Simulation summary

Formula; Method; Remark; Result
In0.3125Al0.6875As0.625P0.375–Ge heterointerface on a (110) Ge substrate; HSE06 + SOC; this method failed a lab check: barrier for electrons; electron barrier from the first layer into the second -0.060 eV
AlSb–In0.1875Al0.8125P0.125Sb0.875 heterointerface on a (001) InAs substrate; HSE06 + SOC; -; "electron barrier from the first layer into the second -0.030 eV; hole barrier from the first layer into the second -0.031 eV; calculated first layer's gap 1.419 eV; calculated second layer's gap 1.359 eV"